crystal, space group, case, method, remark, result, experimental value
CrAu₃, #221, -, r²SCAN-L, -, density of states N(E) averaged over approximately EF ± 0.2 eV 0.372 states/eV per atom; ⟨vF⟩ 6.289 10⁵ m/s; DOS spin polarization near EF -8.80 %; highest spin magnetic moment among all atomic sites 3.935 Bohr magnetons, -
Mo₄W₅, #164, in the unit cell of Ta₄W₅, DFT-PBEsol, -, density of states N(E) averaged over approximately EF ± 0.2 eV 0.546 states/eV per atom, -
V₃Mo₂, #166, "uniaxially strained by -2.25% along [0001], zero transverse strain", DFT-PBEsol, -, density of states N(E) averaged over approximately EF ± 0.2 eV 0.880 states/eV per atom; ΔE vs. the undeformed cell 6.410 meV atom⁻¹; uniaxial stress (tension positive) -6.584 GPa, -
Ir₅Pt₃, #123, -, DFT (LDA), -, density of states N(E) averaged over approximately EF ± 0.2 eV 1.243 states/eV per atom, -
Hf₂Mo, #63, -, DFT (LDA), -, density of states N(E) averaged over approximately EF ± 0.2 eV 1.144 states/eV per atom, -
MgTaPt2, P4/mmm, -, r²SCAN+D3(BJ)-ATM, -, density of states N(E) averaged over approximately EF ± 0.2 eV 0.361 states/eV per atom; ⟨vF⟩ 6.714 10⁵ m/s, -
Mn₂CoGe, #216, "(001) plane strained biaxially by -3%, remaining dimensions unchanged", DFT-r2SCAN, "doubtful: the run may have ended in a false, metastable or unconverged electronic or spin state", density of states N(E) averaged over approximately EF ± 0.2 eV 0.756 states/eV per atom; ⟨vF⟩ 3.214 10⁵ m/s; DOS spin polarization near EF -48.98 %; highest spin magnetic moment among all atomic sites 3.620 Bohr magnetons; ΔE vs. the undeformed cell 18.17 meV atom⁻¹; ⟨σ∥⟩ (tension positive) -7.486 GPa, -
Hf₂NbC₃, #164, -, LAK, -, density of states N(E) averaged over approximately EF ± 0.2 eV 0.234 states/eV per atom, -
Sc2CuAl3, R-3m, -, rSCAN, -, density of states N(E) averaged over approximately EF ± 0.2 eV 0.698 states/eV per atom, -
MgMnSn, P4/nmm, -, PBEsol+SOC, -, density of states N(E) averaged over approximately EF ± 0.2 eV 0.686 states/eV per atom; highest spin magnetic moment among all atomic sites 3.396 Bohr magnetons; magnitude of the largest atomic orbital magnetic moment 0.031 Bohr magnetons, -
Sc₂AlN, #194, -, DFT (LDA), -, density of states N(E) averaged over approximately EF ± 0.2 eV 0.579 states/eV per atom, -
Mo₃AlNi₂, #156, -, r²SCAN+rVV10, -, density of states N(E) averaged over approximately EF ± 0.2 eV 0.879 states/eV per atom, -
CaNiCu, #74, -, r²SCAN+rVV10, -, density of states N(E) averaged over approximately EF ± 0.2 eV 0.336 states/eV per atom, -
hexagonal close-packed Pb, -, -, DFT-PBEsol, -, density of states N(E) averaged over approximately EF ± 0.2 eV 0.535 states/eV per atom; ⟨vF⟩ 11.93 10⁵ m/s; Voigt–Reuss–Hill shear modulus 13.38 GPa; Hill Young's modulus EH 36.76 GPa; C11 68.48 GPa; C12 44.38 GPa, "Pb (Fm-3m): shear modulus = 5.4 GPa (approximate), Young's modulus = 16 GPa (thin rod)"
antiperovskite La₃InO, #221, -, DFT-PBEsol, -, density of states N(E) averaged over approximately EF ± 0.2 eV 0.642 states/eV per atom; Voigt–Reuss–Hill shear modulus 39.73 GPa; Hill Young's modulus EH 101.0 GPa; C11 134.1 GPa; C12 42.99 GPa; C44 36.26 GPa, -
Rh₂ZnAl, #225, -, DFT-PBEsol, -, "density of states N(E) averaged over approximately EF ± 0.2 eV 0.273 states/eV per atom; ⟨vF⟩ 7.961 10⁵ m/s; orientationally averaged unscreened plasma frequency 6.051 eV; product of resistivity and electron mean free path, averaged over directions 11.40 10⁻¹⁶ Ω m²", -